DFT results

ScAg3Zn2 in P63/mmc / DFT (r2SCAN) / maximum ρλ over the transport axes: 11.2 ×10⁻¹⁶ Ω m²